* Fe₂In₂CSe [P4mm], +1.6% biaxial strain in the (001) plane: revTPSS electronic density of states near the Fermi level (within about 0.2 eV) 0.512 states/eV per atom
* intermetallic FePdAgIn [F4̄3m], at 4 GPa: DFT-PBEsol lattice constant a 6.280 Å, density 10.32 g/cm3, mean nearest-neighbour distance 2.719 Å
* Nb₂Al₂Pb₃BaO₁₂ [I4mm]: RPBE (remark: doubtful: it includes the strain energy of another functional's geometry) ΔH_f -2.11 eV atom⁻¹
* CaBaF₂Br₂ [R3m]: SevenNet-l3i5 (machine-learned potential) ΔH_f -2.98 eV atom⁻¹
* SnSi₂CGe₂ [P3m1]: DFT-r2SCAN electronic density of states near the Fermi level (within about 0.2 eV) 0.248 states/eV per atom
* AlB₂Sb₃ [Cmcm]: DFT (LDA) volume per atom 20.1 Å3/atom
* GaAl2P3 [C222], -3% biaxial strain in the (010) plane: PBE0@PBE theoretical band-gap energy 2.62 eV
* intermetallic SrMnPb₂ [I4/mmm]: MACE-MPA-0 (machine-learned potential) (remark: not the ground state) Hill-averaged shear modulus G_H 11.82 GPa, polycrystalline Young's modulus (Hill) 30.49 GPa, C11 47.43 GPa, C12 23.07 GPa, C13 17.79 GPa, C33 23.55 GPa
* Hg₄SeTe₃ [P4̄m2]: MACE-MPA-0 (machine-learned potential) C44 20.59 GPa, polycrystalline Poisson's ratio ν (Hill average) 0.333, longitudinal sound velocity v_l (polycrystalline) 2.752 km s⁻¹, shear sound speed (polycrystalline) 1.377 km s⁻¹, θ_D^el 139.9 K
* PdMoTe4 [P-3m1], at 1 GPa: rev-vdW-DF2 electronic density of states near the Fermi level (within about 0.2 eV) 0.636 states/eV per atom
* GaGe (gallium germanide) [F4̄3m]: DFT-PBEsol volume per atom 23.1 Å3/atom
* SrPbRu2O6 [I-42m], +1% biaxial strain in the (001) plane: MACE-MPA-0 (machine-learned potential) strain-induced change in total energy 1.069 meV atom⁻¹, mean in-plane stress σ_∥ (positive = tensile) 1.335 GPa
* GaAgSeS [I2₁2₁2₁], -1% biaxial strain in the (001) plane: GLLB-SC harmonic mean of the directional hole effective masses 0.439 mₑ
* orthorhombic ZnSiN₂, -1% uniaxial strain along [010]: DFT-PBEsol d_max from N to its first coordination shell 1.754 Å, average strain perpendicular to the loading direction 0.258 %
* NbMnIrNi [Pmm2], -1% uniaxial strain along [100]: DFT-PBEsol total magnetic moment per atom 0.00 μB/atom
* Sc₄InAl₂N₇ (scandium indium aluminum nitride) [R3m]: PET-OMat-S (machine-learned potential) softest optical mode frequency at q = 0 (negative if unstable) 79.62 cm-1
* AuCu3-type Tl₃Y [Pm3̄m]: LDA (VWN) average Fermi velocity 6.763 10⁵ m/s
* CdI2-type SnSe₂, at 8 GPa: r2SCAN+rVV10 (remark: without LO-TO splitting) highest optical phonon frequency at Γ 263 cm-1
* intermetallic LuPb₂ [I4/mmm]: DFT-PBE electronic density of states near the Fermi level (within about 0.2 eV) 0.878 states/eV per atom, Drude plasma energy ħω_p averaged over directions 6.523 eV, Drude plasma frequency for light polarized in the basal plane 6.925 eV, unscreened plasma frequency along c 5.635 eV, ⟨ρλ⟩ (orientational average) 8.611 10⁻¹⁶ Ω m², (ρλ)_ab 7.845 10⁻¹⁶ Ω m²
* KOs₂S₆ (potassium osmium sulfide) [Fd3̄m]: DFT-PBEsol electronic density of states near the Fermi level (within about 0.4 eV) 0.906 states/eV per atom
* TaMoS4, sheet, +3% biaxial strain in its plane: DFT-PBE mean nearest-neighbour distance 2.460 Å, thickness between the outermost atoms 3.062 Å, minimum distance from Mo to its nearest neighbors 2.457 Å, d_max from Mo to its first coordination shell 2.457 Å
* Cd3SeTe2 [I-4m2]: Stillinger-Weber (force field) volume per atom 31.8 Å3/atom
* Sc₂InAlN₄ (scandium indium aluminum nitride) [Pmmm], at 20 GPa: PET-MAD-S 1.6 (machine-learned potential) volume per atom 10.1 Å3/atom
* MgTe (magnesium telluride) [Fm3̄m]: CHGNet 0.3.0+D3(BJ) (machine-learned potential) K_0 62 GPa
* ScYN₂ (scandium yttrium nitride) [P4/mmm]: SevenNet-l3i5 (machine-learned potential) (remark: without LO-TO splitting) highest optical phonon frequency at Γ 506 cm-1
* WReO₆ (tungsten rhenium oxide) [P4/mmm], at 6 GPa: DFT-PBEsol volume per atom 13.2 Å3/atom
* BaSrZr₂O₆ (barium strontium zirconium oxide) [P4/mmm]: HSE06@PBE theoretical band-gap energy 5.05 eV
* GeBi₂Te₄, nanosheet: DFT-PBEsol (remark: doubtful) ionization energy 4.65 eV
* intermetallic CaCdSn₂ [P4/mmm]: DFT-PBE volume per atom 26.3 Å3/atom
* AlSi₂O₆ [C222]: DFT-PBEsol theoretical band-gap energy 0.00 eV
* intermetallic Mn₂CoNi [Pmmm]: MEAM (force field) volume per atom 11.5 Å3/atom
* MgCdZnS₃ (magnesium cadmium zinc sulfide) [P3m1]: MACE-MPA-0+D3(BJ) (machine-learned potential) softest optical mode frequency at q = 0 (negative if unstable) 39.43 cm-1